DFT results

Hf2AlN [R-3m] by DFT-PBEsol → electronic density of states near the Fermi level (within about 0.4 eV) 0.346 states/eV per atom
L12 NbRu3 [No. 221], Zr dopant on a Ru site (ZrRu), 1 in every 24 substituted by DFT-PBEsol → electronic density of states near the Fermi level (within about 0.4 eV) 1.080 states/eV per atom